silicon (100)-(2×1) surface with one OH group and one hydrogen atom per dimer and the groups lined up on one side of the row, band of the wag of CH2 bonded to C and N (mixed with the umbrella of CH3 bonded to C; 3 modes per cell) at the reacting site after the step O-H* + Hf(NEtMe)4 → O-Hf(NEtMe)3* + HNEtMe, cell area 1.2 nm² by rev-vdW-DF2 (remark: the product may have lower forms) => mean harmonic wavenumber weighted by IR intensity 1337 cm^-1